We ran r²SCAN on monoclinic HgAt₂O₆ (P2₁, #4) and found that its field gradient Vzz (Hg) is -26.0 ×10²¹ V/m², its field gradient's asymmetry (Hg) is 0.10, its quadrupole coupling size (Hg) is 244 MHz and its highest NQR line (Hg) is 122 MHz.
We ran r2SCAN+U with HSE06's shift on (SiO₂)₀.₉₃₆(La₂O₃)₀.₀₆₄ glass (remark: a learned potential made the glass) and found that its theoretical Tauc gap is 6.780 eV and its refractive index at 633 nm is 1.552.
When monolayer α-In₂Se₃ (octahedral In down) in contact with Al(110) is calculated with r2SCAN+rVV10 (remark: the sheet didn't stay whole), the change of vacuum level on adding the sheet is 0.029 eV.
When Fm-3m PbTe(100) on R-3m CdCl2(0001) is calculated with r2SCAN+rVV10 with HSE06 band edges (remark: this method missed its lab check), the conduction offset (film less substrate) is -0.47 eV.
We ran r²SCAN on La3PdGe3 (Imm2) and found that its nearest neighbours (Pd–Ge) is 2.44 Å, its nearest neighbours (Ge–Ge) is 2.65 Å, its nearest neighbours (La–Pd) is 3.12 Å and its nearest neighbours (La–Ge) is 3.16 Å.
When lead on the zirconium site in orthorhombic Pb₃ZrTi₂O₉ (lead zirconium titanium oxide) (Pmm2, #25) (under the most favorable growth conditions for the defect) is calculated with r2SCAN with HSE06 band edges, the formation energy with Fermi level in mid gap is 0.83 eV.
We ran r²SCAN on BaIrO4 (P-1) and found that its field gradient Vzz (Ir) is -26.8 ×10²¹ V/m² and its field gradient's asymmetry (Ir) is 0.86.
We ran r2SCAN+rVV10 with HSE06 band edges on the HfW₂(111)/Sb₂TeSe₂(0001) contact (remark: this method failed a lab check: a barrier's change between two metals on one substrate) and found that its electron barrier is 0.03 eV and its hole barrier is 0.30 eV.
When orthorhombic SrCaCuAu intermetallic (Amm2, #38) is calculated with r²SCAN, the field gradient Vzz (Au) is 20.9 ×10²¹ V/m², the field gradient's asymmetry (Au) is 0.06, the quadrupole coupling size (Au) is 276 MHz and the highest NQR line (Au) is 138 MHz.
We ran r²SCAN on Ti2MnCo (Fm-3m) and found that its mean spins by Hirshfeld partitioning (Co) is 0.81 μB.
When substitutional iron on the tin site in tetragonal Be₂SnGeAs₄ (I4̄, #82) is calculated with HSE (remark: further charges may be stable), the transition level above valence band (-1/-2) is 0.82 eV and the transition level below conduction band (-1/-2) is 0.49 eV.
We ran r2SCAN+rVV10 shifted to the HSE06 gap on OsOBr2 (Immm) and found that its refractive index at 589 nm is 3.21.
When conduction-band electrons in triclinic Ba₄VN₄ (barium vanadium nitride) (P1̄, #2) is calculated with r2SCAN + SOC (remark: The undoped crystal's own electrons and holes change the coefficient by 10 μV/K or more up to 10¹⁹ per cm³ at 300 K, up to 10²⁰ at 600 K and up to 10²¹ at 900 K, and the second set's often at heavier doping and lower temperature too. Those values hang on the gap, and on giving electrons and holes the same relaxation time. r2SCAN usually makes a gap too narrow. HSE06 gives these bands a gap of 0.36 eV), the Seebeck coefficient at 900 K (doping 1e+18 per cm³) is -12 μV/K and the Seebeck coefficient at 900 K (doping 1e+19 per cm³) is -18 μV/K.
When the Nb₃Pt(111)/BiPO₄(0001) contact is calculated with r2SCAN+rVV10 with HSE06 band edges (remark: this method failed a lab check: a barrier's change between two metals on one substrate), the electron barrier is 1.16 eV.
When tetragonal CaSbTe₂F (P4/nmm, #129) is calculated with r2SCAN+rVV10, the daylight through a 10 nm film is 41 %.
When the 197Au Mössbauer resonance in cubic Ti₆AuGa intermetallic (Pm3̄, #200) is calculated with r²SCAN, the quadrupole splitting (Au) is 0.03 mm/s.